With r²SCAN, we obtain for MnCoBi3 (Cmmm) (+3.6% shear strain between [001] and [010]) a net spin moment of 0.88 Bohr magnetons per atom.